- monoclinic GePtS4 (space group C2/m, no. 12): HSE06 calculated single-layer band gap 2.07 eV
- trigonal Al2Mg2S5 (space group P-3m1, no. 164): HSE06 calculated single-layer band gap 3.01 eV
- triclinic La(H2PO2)3·H2O (space group P-1, no. 2): HSE06 calculated single-layer band gap 6.55 eV
- rhombohedral GeInTe (space group R-3m, no. 166): HSE06 calculated single-layer band gap 0.76 eV
- hexagonal BrGdHI (space group P63mc, no. 186): HSE06 calculated single-layer band gap 4.38 eV
- Sc2S2IBr (space group Pmm2): HSE06 calculated single-layer band gap 2.82 eV
- rhombohedral ScCl (scandium(I) chloride) (space group R-3m, no. 166): r2SCAN+rVV10 calculated single-layer band gap 0.00 eV
- ScSe3 (space group Cmcm): r2SCAN+rVV10 calculated single-layer band gap 0.00 eV
- monoclinic BiNO6Se (space group C2/c, no. 15): HSE06 calculated single-layer band gap 5.01 eV
- triclinic C6H6CdN4O4 (space group P-1, no. 2): HSE06 calculated single-layer band gap 3.41 eV
- monoclinic PdSe4Te (space group C2/m, no. 12): HSE06 calculated single-layer band gap 0.48 eV
- LiScI4 (space group C2/m): HSE06 calculated single-layer band gap 2.60 eV